Calculations on Zr in place of one Ni atom 3.8 Å below the Ni-terminated δ-Ni2Si(100) surface (axes b < a < c) with r2SCAN+rVV10 on rescaled rev-vdW-DF2 geometries (remark: the same calculation in rev-vdW-DF2 missed its lab check on pure metals; the clean slab may be magnetic; a whole plane shifted sideways, so it may depend on the slab's size) yield a substitution energy of Zr for Ni relative to solid Zr and ferromagnetic bulk Ni of 1.24 eV.
Calculations on Zn in place of one Al atom 2.9 Å below the Al-terminated NiAl(100) surface with BEEF-vdW on rescaled rev-vdW-DF2 geometries (remark: the same calculation in rev-vdW-DF2 missed its lab check on pure metals; the clean slab may be magnetic) yield a Zn-for-Al substitution energy vs. solid zinc and aluminum of 0.70 eV.
With RPBE on rescaled rev-vdW-DF2 geometries, we obtain for substitutional Zr at a top-layer Si site of Ni/Si-terminated NiSi(010) (axes chosen so that b < a < c) (remark: the same calculation in rev-vdW-DF2 missed its lab check on pure metals) a Zr-for-Si substitution energy vs. solid zirconium and silicon of -0.32 eV and an energy of the impurity at this site relative to the same kind of site 5.0 Å deep (negative means more stable here) of -1.23 eV.
With BEEF-vdW on rescaled rev-vdW-DF2 geometries, we obtain for a single In_N substitution 4.3 Å below the (100) surface of TiN (remark: the same calculation in rev-vdW-DF2 missed its lab check on pure metals; run without spin, though it may be magnetic) a defect formation energy of substitutional In at N site, μ_In from InH3(g) − 3/2 H2, μ_N from NH3(g) − 3/2 H2 of 8.53 eV.
Calculations on substitutional tin on an tantalum site in a-Ta4N (average over sites) with DFT-r2SCAN (remark: not checked against measurements; a learned potential made the glass) yield an E_sub with μ_Sn and μ_Ta set to the bulk elements of 1.35 eV.
With RPBE on rescaled rev-vdW-DF2 geometries, we obtain for Nb substituting for one Si atom 5.1 Å below the Si-terminated (021) surface of TiSi2 in the C49 structure (a < c < b setting) (remark: the same calculation in rev-vdW-DF2 missed its lab check on pure metals; the real surface would probably be partly covered by its own adatoms) a Nb-for-Si substitution energy vs. solid niobium and silicon of 2.03 eV.
With r2SCAN+rVV10 on rescaled rev-vdW-DF2 geometries, we obtain for Si/Ti-terminated Ti5Si3(0001) with one Ti atom 0.2 Å below the surface replaced by Mg (remark: the same calculation in rev-vdW-DF2 missed its lab check on pure metals; the slab may have a lower magnetic state) a Mg-for-Ti substitution energy vs. solid magnesium and titanium of 0.30 eV and an energy of the impurity at this site relative to the same kind of site 5.1 Å deep (negative means more stable here) of -1.17 eV.
With PBEsol on r2SCAN geometries, we obtain for substitutional zinc on an niobium site in a-Ni60Nb40 (average over sites) (remark: not checked against measurements; a learned potential made the glass; only 2 sites gave a value) an E_sub with μ_Zn and μ_Nb set to the bulk elements of 0.25 eV.